According to DFT-PBE, a HfTiNbN₃(110) slab [I4mm, tetragonal] (6.6 Å slab) (remark: doubtful: it includes the strain energy of another functional's geometry) has a surface energy of 1.4 J/m2.